{"compound": "Mg2MnWO6", "space_group": "P-1", "system": "(011) surface, on: cation", "method": "r²SCAN", "CO adsorption energy (ΔE_ads) at a cationic metal or metalloid center [eV]": -0.56}